AlH(CH3)2Cl* → AlH(CH3)Cl* + CH3* on Al/Ni-terminated NiAl(110); optB88-vdW//rev-vdW-DF2 (remark: the same calculation in rev-vdW-DF2 missed its lab check; an earlier saddle may be higher); activation energy from the adsorbed reactant: 0.53 eV
reaction RuO(Cp)* → RuO* + (Cp)* on Ru(0001); optB88-vdW//rev-vdW-DF2 (remark: the same calculation in rev-vdW-DF2 missed its lab check; only an estimate, as no saddle converged); activation energy from the adsorbed reactant: 0.82 eV